Computed values

InGaZnO$_{4}$ quenched into the amorphous state at 3 K ps⁻¹, Zn atom (bonded to 3 O and 1 H; to 4 O without the defect; 1.97 Å from the defect) at an O vacancy holding two H (charge +2; as one H on metal and a hydroxyl; the missing O was bonded to 2 In, 1 Ga and 1 Zn; nearest metals Ga at 1.9 Å, Zn at 2.1 Å, In at 2.3 Å, In at 2.5 Å and Zn at 3.3 Å); HSE06 on r2SCAN geometries (remark: such values missed their lab check; a learned potential made the glass); ⁶⁷Zn NQCC (C_Q) -39.9 MHz
a-InGaZnO (In:Ga:Zn = 1:1:2), Zn atom (neighbours O at 1.88, 1.88 and 2.09 Å; H at 1.72 Å; nearest metal In at 2.90 Å; 1.72 Å from the defect) at an O vacancy holding two H (charge +2; as one H on metal and a hydroxyl; the missing O was bonded to 3 In and 1 Zn; nearest metals Zn at 1.9 Å, In at 2.0 Å, In at 2.3 Å, In at 2.9 Å and Zn at 3.7 Å); HSE06 on r2SCAN geometries (remark: such values missed their lab check; a learned potential made the glass); ⁶⁷Zn NQCC (C_Q) -25.6 MHz; η$_{Q}$ 0.36